First-principles data

formula & system & functional & remark & reaction energy of the ligand's uptake [eV] \\
\hline
fluorine-terminated m-ZrO2(-111) with a F surface density of 18.0 nm⁻² & reaction Zr(NH2)2* + F* + NH3(g) → Zr(NH2)3* + HF(g) at a top Zr atom (originally bonded to 6 F; already out on the surface, 6.4 Å from its lattice site), rebuilt surface geometry, in-plane cell area 1.33 nm² & HSE06-D3(BJ)//r2SCAN+rVV10 & not checked against measurements; a state may be metastable; includes a rearrangement of the surface; the surface has many rebuilt forms, and lower ones may exist; the surface is metastable, as it has a lower form & 0.17 \\